## polar o-phase (Pca21) HfO2 (001) layer between two grounded Si-terminated MoSi2 (001) contacts, 8 cation planes thick, tetragonal MoSi2 strained to fit the film, abrupt single-domain model, polarization counted from cubic fluorite
LDA on r2SCAN+rVV10 geometries results
remark: the same calculation in r2SCAN+rVV10 missed its lab check; includes any change in the interface's bonding
electron barrier with polarization pointing away from the electrode minus that with it pointing toward the electrode: -0.62 eV

## ordered Hf0.5Zr0.5O2 in Pc, no. 7, Cu-for-Hf substitution (Cu_Hf), polar orthorhombic phase, Hf and Zr in alternate (001) planes, charge -2, spin 1/2, about C1 symmetry, nucleus: Cu with 5 O at 1.99 to 2.21 Å, part of the defect and with the most spin
HSE06 results
remark: transition-metal guests' couplings missed their lab check; much of the isotropic part may be the PAW potential's error; the orbital term is left out, and may be large
⁶³Cu A-tensor eigenvalue with the smallest absolute value: -3.39 MHz
principal copper-63 hyperfine component of intermediate magnitude: 23.9 MHz
⁶³Cu hyperfine A-tensor eigenvalue with the largest absolute value: -880 MHz
core-polarization contribution to the isotropic hyperfine coupling constant of ⁶³Cu: -245 MHz

## CH2C(C)CH* + O* → CHC(C)CH* + OH* step on the (111) surface of Mo
r2SCAN+rVV10//rev-vdW-DF2 results
remark: the same calculation in rev-vdW-DF2 missed its lab check
activation energy relative to the separately adsorbed reactants: 1.72 eV

## diamond cubic Si in Fd-3m, Au on Si's site next to C on Si's site, charge 0, spin 1/2, about Cs symmetry, nucleus: Si with 3 Si at 2.34 to 2.40 Å and 1 Au at 2.47 Å, 3.75 Å from the atom with the most spin, mean of 2 alike
r2SCAN on HSE06 geometries results
∫(ρ↑ − ρ↓) dV over the atom's Voronoi cell: 0.063 electrons

## SiO2 on the polar faces of GaN, Si atom (bonded to 3 O at 1.64 to 1.65 Å and 1 Si at 2.42 Å; 1.4 Å from the defect's centre; 5.1 Å into the amorphous SiO2 from the interface at the Ga face (0001) of GaN) at an O vacancy (charge 0; 4.4 Å into the amorphous SiO2 from the interface at the Ga face (0001) of GaN) in a stack
PBEsol ΔSCF on HSE06 geometries results
remark: atoms' shifts narrowly missed their lab check; one small model of the interface; the frozen core made Si's shifts 12% too large in test molecules
defect-induced shift in the Si 2p binding energy of the same atom: -0.63 eV
Si 2p chemical shift due to initial-state effects, relative to the same atom in the defect-free system: -0.16 eV
contribution of final-state screening to the silicon 2p XPS shift compared with the same atom without the defect: -0.47 eV

## wurtzite-structure GaN containing 16.7 at.% zinc and 16.7 at.% hafnium relative to total cations, stress-free, one quasi-random Ga32Zn8Hf8N48 cell, single domain
LDA results
remark: not checked against measurements
piezoelectric constant e33: 1.73 C m⁻²
piezoelectric constant e31: -0.54 C m⁻²
piezoelectric constant e15: -0.29 C m⁻²
e31,f: -1.31 C m⁻²

## the gas-phase dissociative ionization e⁻ + Mg(OAc) → Mg + OAc⁺ (rearranged) + 2 e⁻
ωB97M-V//ωB97X-D3(BJ) results
remark: not checked against measurements
0 K thermochemical threshold energy: 11.07 eV

## an isolated pair of neutral C and V atoms, lowest electronic state found
scalar-relativistic r2SCAN results
energy of the HOMO with the atoms 0.35 Å apart: -3.04 eV
energy of the HOMO with the atoms 0.4 Å apart: -1.83 eV
energy of the HOMO with the atoms 0.45 Å apart: -1.03 eV
energy of the HOMO with the atoms 0.5 Å apart: -2.72 eV
energy of the HOMO with the atoms 0.6 Å apart: -2.79 eV
energy of the HOMO with the atoms 0.7 Å apart: -2.92 eV

## copper dialuminide (CuAl2) in I4/mcm, no. 140, In-for-Cu substitution (In_Cu)
r2SCAN results
local magnetic moment on In: 0.0 μB
Ω_rel: 18.0 Å3
d_min(In-Cu): 2.46 Å
d_min(In-Al): 2.76 Å

## the gas-phase oxidative addition CoCp(CO) + SiH4 → CoH(SiH3)Cp(CO)
ωB97X-D3(BJ) results
q(Co) (Hirshfeld, product): -0.03 e

## M-phase (P21/c) HfO2 (100) film with 3 layers of metal ions and vacuum on both sides, bare
r2SCAN+rVV10 results
remark: not checked against measurements; it may have no barrier to the lower form; only metastable
interlayer separation Δz between cation planes 1 and 2 (plane 1 on the higher-vacuum-level side): 2.221 Å
interlayer separation Δz between cation planes 2 and 3 (plane 1 on the higher-vacuum-level side): 2.681 Å

## gas-phase dissociative electron attachment e⁻ + Nb(NtBu)H3 → Nb(NtBu)H2 + H⁻
r2SCAN-D4//ωB97X-D3(BJ) results
remark: not checked against measurements
0 K thermochemical threshold energy: 2.30 eV

## aqueous [HfCl2(OH)4]²⁻, octahedral, singlet
B3LYP-D4/C-PCM with 12 explicit outer waters results
average Hf–Cl bond length: 2.712 Å
average Hf–OH bond length: 2.048 Å
number of solute–H···OH₂ hydrogen bonds to the outer waters: 3
n_HB accepted from outer-shell waters: 10

## zirconium monosilicide (ZrSi) in Cmcm, no. 63, Si monovacancy (V_Si)
r2SCAN + dilute-defect thermodynamics with r2SCAN vibrations results
remark: this method missed its lab check on diffusion in compounds
log10 of the equilibrium defect site fraction (per lattice site) at 400 °C, on-stoichiometry: -16.5
log10 of the equilibrium defect site fraction (per lattice site) at 400 °C, 0.2 at.% Si excess: -26.5
log10 of the equilibrium defect site fraction (per lattice site) at 400 °C, 0.2 at.% Zr excess: -2.4

## interstitial H at the coincidence interface of RuAl(110) with Si-terminated 3C-SiC(111), one solute atom per 1.64 nm², matched at 13:20 surface cells, rotated by 16.1°, SiC strained by 0.8% and -1.3%
r2SCAN results
remark: not checked against measurements; an idealized interface, with no sites tried inside the SiC
most negative segregation energy from an interstitial site in bulk RuAl (negative if segregation is favoured): -0.71 eV

## β-silicon nitride, N monovacancy (V_N), on the N site with 3 Si neighbours at a mean 1.73 Å, net spin 1 μB at charge +2 and 0 μB at charge +1
DD-r2SCAN results
remark: one charge is never the lowest (negative U); from an extrapolated curve; such barriers missed their lab check, and real ones can be far lower
classical hole-capture energy barrier from the crossing of the configuration-coordinate curves, initial charge +1: 0.10 eV
activation barrier for capture of a hole at charge +1, Marcus model: 0.11 eV